Computed values

When gaseous CHCl=CHCl⁻ (doublet, much stretched, anion of: (Z)-1,2-dichloroethylene) is calculated with ωB97X-D3(BJ), the minimum internuclear distance r_min(C–Cl) is 1.840 Å, the minimum internuclear distance r_min(C–H) is 1.081 Å and the interatomic distance d(C-C) is 1.293 Å.